{"formula": "BaMg2P2", "sg": "P-3m1", "case": "interstitial Mg, in the growth that favours it most", "xc": "r2SCAN+rVV10 with HSE06 band edges", "remark": "further charges may be stable", "E_form at the VBM (q = +2) [eV]": -1.73, "E_form at the VBM (q = +1) [eV]": -0.05, "E_form at the VBM (q = 0) [eV]": 1.71}
{"formula": "CaCu5-type YbNi5", "xc": "r2SCAN", "distance between nearest nickel atoms [Å]": 2.40, "distance between the nearest ytterbium and nickel atoms [Å]": 2.79}
{"formula": "alpha-dimagnesium tricarbide", "case": "C vacancy (V(C)), on the 4g position, fractional coordinates 0.21, 0.88, 0", "xc": "HSE06", "(2+/+) thermodynamic transition level above the valence band edge [eV]": 0.84, "(2+/+) thermodynamic transition level below the conduction band edge [eV]": 1.58, "(+/0) thermodynamic transition level above the valence band edge [eV]": 1.05, "(+/0) thermodynamic transition level below the conduction band edge [eV]": 1.37}
{"formula": "BaThBr6", "sg": "Pmma", "case": "substitutional K on the Ba site (K(Ba))", "xc": "r2SCAN+rVV10 with HSE06 band edges", "remark": "further charges may be stable", "emission linewidth at 300 K for electron capture by the 0 charge state [eV]": 0.57}
{"formula": "Ba3TiS5", "sg": "I4/mcm", "case": "substitutional Nb on the Ti site (Nb(Ti))", "xc": "r2SCAN+rVV10 with HSE06 band edges", "remark": "further charges may be stable", "ZPL (h⁺ capture at q = 0) [eV]": 1.55, "Franck-Condon shift d_FC for capture of a hole by a center of charge 0 [eV]": 0.39, "average phonon energy ⟨ħω⟩ for hole trapping at a defect of charge 0 [meV]": 38, "lower bound on the Huang–Rhys factor S for hole capture in charge state 0": 10.1, "classical hole capture barrier (q = 0) [eV]": 0.88, "PL peak position for radiative hole capture by the 0 charge state [eV]": 1.17}
{"formula": "Mg2CdZnS4", "sg": "I-42m", "case": "F on S's site, in the growth that favours it most", "xc": "r2SCAN with HSE06 band edges", "E_form at the VBM (q = +1) [eV]": -0.76, "E_form at the VBM (q = -1) [eV]": 4.68}
{"formula": "K2ZrGe2O7", "sg": "C2/c", "case": "Zr-on-Ge antisite (Zr(Ge))", "xc": "DD-RSH-CAM", "(2+/+) thermodynamic transition level above the valence band edge [eV]": 0.71, "(2+/+) thermodynamic transition level below the conduction band edge [eV]": 7.24, "(+/0) thermodynamic transition level above the valence band edge [eV]": 2.50, "(+/0) thermodynamic transition level below the conduction band edge [eV]": 5.45, "(0/2-) thermodynamic transition level above the valence band edge [eV]": 6.67, "(0/2-) thermodynamic transition level below the conduction band edge [eV]": 1.29}
{"formula": "NbNiGe", "sg": "Pnma", "case": "(001)-oriented surface, top layer Nb, then Ge", "xc": "r2SCAN", "half the trace of the surface stress tensor (tensile positive) [N/m]": 3.6}
{"formula": "SrPb", "sg": "Cmcm", "case": "(110)-oriented surface, top layer Sr, then Pb", "xc": "r2SCAN", "perpendicular relaxation of the outermost strontium atoms away from the slab's central plane [Å]": -0.35}
{"formula": "CoNiMnSn", "sg": "Fm-3m", "case": "random alloy", "xc": "r2SCAN", "formation energy [eV atom⁻¹]": -0.21}
{"formula": "alpha-Al2O3", "sg": "R-3c", "case": "Hf on Al's site next to a vacancy of O", "xc": "PBE0", "binding energy for (Hf(Al)-V(O))••• from Hf(Al)• + V(O)•• (positive means attraction) [eV]": -1.10, "binding energy for (Hf(Al)-V(O))•• from Hf(Al)• + V(O)• (positive means attraction) [eV]": -0.20, "binding energy for (Hf(Al)-V(O))• from Hf(Al)• + V(O)× (positive means attraction) [eV]": 0.53, "binding energy for (Hf(Al)-V(O))× from Hf(Al)× + V(O)× (positive means attraction) [eV]": 1.85, "binding energy for (Hf(Al)-V(O))′ from Hf(Al)′ + V(O)× (positive means attraction) [eV]": 2.72, "binding energy for (Hf(Al)-V(O))′′ from Hf(Al)′ + V(O)′ (positive means attraction) [eV]": 3.34}
{"formula": "Ag2Mo2O7", "sg": "P-1", "case": "Ag and Mo on each other's sites, charge: 0", "xc": "r2SCAN", "remark": "ends as another defect, in which an exchanged atom lies far from the site that it was given", "close anti-site pair energy [eV]": 3.95}
{"formula": "baddeleyite (zirconium(IV) oxide)", "case": "Ta-Hf pair (Ta(Zr)–Hf(Zr))", "xc": "HSE06", "binding energy for (Hf(Zr)-Ta(Zr))• from Hf(Zr)× + Ta(Zr)• (positive means attraction) [eV]": 0.01, "binding energy for (Hf(Zr)-Ta(Zr))× from Hf(Zr)× + Ta(Zr)× (positive means attraction) [eV]": 0.00}
{"formula": "HfTiCu2Sn4", "sg": "P4mm", "xc": "r2SCAN", "average volume per atom [A^3/atom]": 19.2}
{"formula": "rutile tin(IV) oxide", "sg": "P4_2/mnm", "case": "Co hopping between interstitial positions, +2 charge state, unpaired electrons: 3", "xc": "r2SCAN", "energy barrier for migration along [0 0 1] [eV]": 0.22, "3D migration energy E_m (upper bound) [eV]": 1.68}
{"formula": "BaLa2Sc2O7", "sg": "P4_2/mnm", "case": "La-on-Sc antisite (La(Sc))", "xc": "HSE06", "(2+/+) thermodynamic transition level above the valence band edge [eV]": 0.50, "(2+/+) thermodynamic transition level below the conduction band edge [eV]": 4.83, "(+/0) thermodynamic transition level above the valence band edge [eV]": 0.50, "(+/0) thermodynamic transition level below the conduction band edge [eV]": 4.83}
{"formula": "CoIn2", "sg": "P-1", "case": "(11-1)-oriented surface, top layer In, then Co", "xc": "r2SCAN", "perpendicular relaxation of the outermost indium atoms away from the slab's central plane [Å]": 0.10}
{"formula": "TiTaC2", "sg": "P4/mmm", "case": "dilute Au solute", "xc": "r2SCAN", "remark": "it replaces C; with a chemical potential of -0.82 eV for the replaced atom", "enthalpy of solution from the pure element [eV]": 3.60}
{"formula": "YAM (yttrium aluminium monoclinic)", "case": "substitutional N on the O site (N(O)), 4e site (0.11, 0.74, 0.54)", "xc": "r2SCAN with HSE06 band edges", "(3+/2+) thermodynamic transition level above the valence band edge [eV]": 0.87, "(3+/2+) thermodynamic transition level below the conduction band edge [eV]": 5.25, "(2+/+) thermodynamic transition level above the valence band edge [eV]": 1.93, "(2+/+) thermodynamic transition level below the conduction band edge [eV]": 4.20, "(+/0) thermodynamic transition level above the valence band edge [eV]": 2.03, "(+/0) thermodynamic transition level below the conduction band edge [eV]": 4.10}
{"formula": "Li6NBr3", "sg": "Ibca", "case": "N vacancy (V(N)), 8b lattice site, (x, y, z) = (0.25, 0.25, 0.25), growth limit where this defect forms most easily", "xc": "r2SCAN with HSE06 band edges", "remark": "further charges may be stable", "E_form at the VBM (q = +3) [eV]": -3.29, "E_form at the VBM (q = +2) [eV]": -2.22, "E_form at the VBM (q = +1) [eV]": -1.15}
{"formula": "Rb2Pb(SeO4)2", "sg": "R-3m", "case": "(0001) surface, ending in Rb over 3 O", "xc": "r2SCAN", "perpendicular relaxation of the outermost rubidium atoms away from the slab's central plane [Å]": -0.10}
{"formula": "alpha-dizirconium oxide phosphate", "case": "(20-1)-oriented surface, top layer O, then O and P, from the bulk band edges", "xc": "r2SCAN", "electron affinity (EA) [eV]": 3.30}
{"formula": "Mg4In2N", "sg": "I4_1/amd", "case": "(103)-oriented surface, top layer Mg2In, then Mg2InN", "xc": "r2SCAN", "perpendicular relaxation of the outermost indium atoms away from the slab's central plane [Å]": 0.27, "perpendicular relaxation of the outermost magnesium atoms away from the slab's central plane [Å]": -0.26}
{"formula": "CuZnCr4Se8", "sg": "F-43m", "case": "(110)-oriented surface, top layer half a layer of Se, then half a layer of Cr, half a layer of Se and CuZnCr2Se4", "xc": "r2SCAN", "WF [eV]": 5.58}